monoclinic ZrO2, Nb_Zr-Y_Zr complex, charge -1, spin 1/2, about C1 symmetry, nucleus: Nb with 7 O at 2.01 to 2.28 Å, part of the defect and with the most spin by HSE (remark: transition-metal guests' couplings missed their lab check; much of the isotropic part may be the PAW potential's error; the PAW potential put a test molecule's isotropic part far off; the orbital term is left out, and may be large) => principal ⁹³Nb hyperfine value (smallest in size) -63.0 MHz, principal ⁹³Nb hyperfine value (middle in size) -252 MHz, principal ⁹³Nb hyperfine value (largest in size) -434 MHz, core-polarization part of the isotropic ⁹³Nb hyperfine coupling -48.5 MHz